Simulation summary

1. HfZr2GeO8 in P-4m2, at 10 GPa: DFT-PBE unit-cell edge length a 3.501 Å, lattice constant c 10.42 Å, crystal density 7.303 g/cc, mean nearest-neighbor separation 2.007 Å, minimum first-shell coordination distance d_min of O 1.963 Å, largest O–ligand distance in the first coordination shell 2.030 Å
2. In2PAs in P3m1: DFT-PBEsol unit-cell edge length a 4.223 Å, lattice constant c 20.70 Å, crystal density 5.229 g/cc, mean nearest-neighbor separation 2.569 Å, minimum pair distance r_min around In sites 2.542 Å
3. InAlLa2GeSi in Imm2, uniaxial strain ∥ [100]: +1.5%: DFT-PBEsol unit-cell edge length a 4.371 Å, lattice constant b 4.375 Å, lattice constant c 14.98 Å, crystal density 6.031 g/cc, mean nearest-neighbor separation 2.718 Å, minimum first-shell coordination distance d_min of Al 2.439 Å
4. AlCo2CuO4 in C2/m, +2% equibiaxial strain in (001): DFT-PBE unit-cell edge length a 11.84 Å, lattice constant b 2.938 Å, lattice constant c 4.894 Å, crystal density 5.386 g/cc, mean nearest-neighbor separation 1.911 Å, minimum first-shell coordination distance d_min of Al 1.900 Å